Computed values

Within HISS, a Si vacancy neighboring Zr substituting for Si (V_{Si}–Zr_{Si}) in α-quartz SiO2 (P3221) (net spin moment: 0 μB for charge 0, 1 μB for charge -1) is found to have a configuration coordinate displacement ΔQ for the 0/-1 transition of 9.48 amu^½ Å and a largest single-atom relaxation between charge states 0 and -1 of 1.34 Å.

An interstitial Cu atom neighboring La substituting for Hf (Cu_{i}–La_{Hf}) in monoclinic HfO2 (net spin moment: 1 μB for charge +1, 0 μB for charge 0) was studied in r²SCAN, where its configuration coordinate displacement ΔQ for the +1/0 transition equals 6.62 amu^½ Å and its largest single-atom relaxation between charge states +1 and 0 equals 0.68 Å.

Within HISS, Cl substituting for C (Cl_{C}) in 3C-SiC (net spin moment: 0 μB for charge +3, 1 μB for charge +2) is found to have a configuration coordinate displacement ΔQ for the +3/+2 transition of 0.30 amu^½ Å and a largest single-atom relaxation between charge states +3 and +2 of 0.02 Å.

Within HSE06, an interstitial O atom neighboring a substitutional Zn impurity (O_{i}–Zn_{Si}) in diamond cubic Si (Fd-3m) (net spin moment: 1 μB for charge -1, 0 μB for charge -2) (remark: the pair isn't bound at some charges) is found to have a configuration coordinate displacement ΔQ for the -1/-2 transition of 4.38 amu^½ Å and a largest single-atom relaxation between charge states -1 and -2 of 0.85 Å.

Within HSE06, an O vacancy neighboring Si substituting for Hf (V_{O}–Si_{Hf}) in HfZrO4 (Pc) (O site, 2 Hf + 2 Zr neighbours at a mean 2.19 Å, net moment 1 μB at charge +1 and 0 μB at charge 0, metastable form at charge 0) (remark: one charge is never the lowest (negative U)) is found to have a configuration coordinate displacement ΔQ for the +1/0 transition of 2.29 amu^½ Å and a largest single-atom relaxation between charge states +1 and 0 of 0.11 Å.